{"formula": "tetragonal Li2ZnSiS4", "sg": "I-4, No. 82", "xc": "r²SCAN+rVV10", "modulus of rigidity [GPa]": 23, "tensile modulus [GPa]": 61}
{"formula": "cubic Sr6ZrO8", "sg": "Fm-3m, No. 225", "xc": "HSE06", "calculated lowest direct bandgap [eV]": 5.32}
{"formula": "cubic YbSn3(2 2 1)", "sg": "Pm-3m, No. 221", "xc": "r2SCAN", "specific surface energy [J m-2]": 0.59}
{"formula": "Li2ZnGeO4", "sg": "Pc", "xc": "r2SCAN", "r2SCAN-BTE phonon thermal conductivity at 300 K, maximised over all directions [W/(m·K)]": 15.25}
{"formula": "triclinic FeGe3", "sg": "P-1, No. 2", "xc": "r2SCAN", "E_form [eV atom⁻¹]": 0.25}
{"formula": "triclinic CuV2O6", "sg": "P-1, No. 2", "xc": "Boltzmann equation in r²SCAN+U", "remark": "without scattering by spins", "κL,max/κL,min at 300 K from the r²SCAN+U phonon BTE": 2.88, "lowest directional κL at 300 K (r2SCAN+U, phonon BTE) [W/(m·K)]": 2.69, "average lattice thermal conductivity at 300 K from the Boltzmann transport equation with r2SCAN+U [W/(m·K)]": 5.15, "r2SCAN+U direction-averaged lattice thermal conductivity κL for 20 nm grains at 300 K [W/(m·K)]": 3.47}
{"formula": "orthorhombic InS", "observed": "density 5.18 g/cm³", "xc": "r²SCAN+rVV10", "ρ [g/cm³]": 5.14, "decomposition energy ΔEd (compound minus competing phases) [meV atom⁻¹]": -35, "atomisation energy per atom [eV atom⁻¹]": 3.55}
{"formula": "CaGe4O9", "sg": "C2", "xc": "r2SCAN", "ε(0)": 11.6}
{"formula": "NdCu3Fe4O12", "sg": "Im-3", "xc": "Boltzmann equation in r²SCAN+U", "mean fractional linewidth ⟨Γ/ω⟩ at T = 300 K from the r2SCAN+U phonon Boltzmann equation [%]": 1.50}
{"formula": "PrRe4Si2", "sg": "Cmmm", "xc": "r2SCAN", "atomic volume [A^3/atom]": 17.2}
{"formula": "tetragonal GdAgTe2", "sg": "P-42_1m, No. 113", "xc": "r2SCAN", "E_form [eV atom⁻¹]": -1.07}
{"formula": "orthorhombic Lu5Ge4", "sg": "Cmce, No. 64", "xc": "r2SCAN", "atomic volume [A^3/atom]": 22.4}
{"formula": "monoclinic Cu2ScTe3", "sg": "C2/m, No. 12", "xc": "r2SCAN", "ρ [g/cm³]": 6.08, "decomposition energy ΔEd (compound minus competing phases) [meV atom⁻¹]": 7, "atomisation energy per atom [eV atom⁻¹]": 3.75, "electronic density of states at the Fermi level N(EF) [per eV per atom]": 0.39}
{"formula": "tetragonal EuPaS4", "sg": "I4_1/amd, No. 141", "xc": "r2SCAN", "calculated lowest direct bandgap [eV]": 0.14}
{"formula": "AgInGeS4", "sg": "I-4", "case": "(114) surface", "xc": "r²SCAN+rVV10", "specific surface energy [J m-2]": 0.70}
{"formula": "rhombohedral CdInSbTe(01-18)", "sg": "R3m, No. 160", "xc": "r2SCAN", "specific surface energy [J m-2]": 0.35}
{"formula": "hexagonal LiBaP", "sg": "P6_3/mmc, No. 194", "xc": "r2SCAN", "atomic volume [A^3/atom]": 25.7}
{"formula": "orthorhombic Mg2GaSbN4", "sg": "Pmn2_1, No. 31", "xc": "HSE06", "E_form [eV atom⁻¹]": -0.44}
{"formula": "Ti6Ga2O", "sg": "Fm-3m", "case": "(111) surface", "xc": "r2SCAN", "specific surface energy [J m-2]": 1.90}
{"formula": "cubic pyrochlore Ca2Ta2O7", "xc": "Boltzmann equation in r²SCAN", "coherence fraction κC/(κP + κC) at 300 K from r2SCAN BTE calculations [%]": 20.00, "κph anisotropy ratio (max/min, 300 K, r2SCAN-BTE)": 1.00, "minimum over directions of the r2SCAN lattice thermal conductivity (LTC) at 300 K [W/(m·K)]": 3.29, "mean relative phonon linewidth at 300 K (BTE, r2SCAN) [%]": 3.70, "Tr(κL)/3 at 300 K from DFT (r2SCAN) and the Boltzmann transport equation [W/(m·K)]": 3.29}
{"formula": "monoclinic Cs2SiSe2S", "sg": "C2/m, No. 12", "xc": "r²SCAN+rVV10", "atomic volume [A^3/atom]": 35.2}
{"formula": "hexagonal PuIr3B2", "sg": "P6/mmm, No. 191", "xc": "r2SCAN", "atomic volume [A^3/atom]": 13.5}
{"formula": "tetragonal Hf4RhHg", "sg": "P4/mmm, No. 123", "xc": "r2SCAN", "E_form [eV atom⁻¹]": -0.42}
{"formula": "orthorhombic YSn2(1 3 1)", "sg": "Cmcm, No. 63", "xc": "r2SCAN", "work function Φ [eV]": 3.85}